An In atom (bonded to 5 O; to 6 O without the defect; 2.90 Å from the defect) at interstitial H (charge -1; as a hydroxyl; nearest metals Ga at 2.4 Å, Ga at 2.6 Å, In at 2.7 Å, Ga at 2.9 Å and In at 2.9 Å) in amorphous In-Ga oxide (In:Ga = 1:2) was studied in r2SCAN (remark: not checked against measurements; a learned potential made the glass; metals trap two of the electrons, and in HSE06 such forms are almost never as stable as charge +1; includes a lasting rearrangement of the glass; without the cell's charged background, about 0.2 eV higher per unit of positive charge; with the core hole its sign may differ), where its In 1s binding energy shift without final-state effects, relative to the In average in the defect-free film equals 0.06 eV and its initial-state In 1s core-level binding energy shift relative to the same atom in the defect-free structure equals 0.28 eV.
Within r2SCAN, an In atom (bonded to 5 O; 3.93 Å from the defect) at interstitial H (charge -1; as a hydroxyl; nearest metals In at 2.5 Å, In at 2.5 Å, Zn at 2.5 Å, In at 2.8 Å and In at 3.0 Å) in amorphous In-Ga-Zn oxide (In:Ga:Zn = 4:1:1) (remark: not checked against measurements; a learned potential made the glass; metals trap two of the electrons, and in HSE06 such forms are almost never as stable as charge +1; includes a lasting rearrangement of the glass; without the cell's charged background, about 0.2 eV higher per unit of positive charge; with the core hole its sign may differ) is found to have an In 1s binding energy shift without final-state effects, relative to the In average in the defect-free film of 0.39 eV and an initial-state In 1s core-level binding energy shift relative to the same atom in the defect-free structure of -0.06 eV.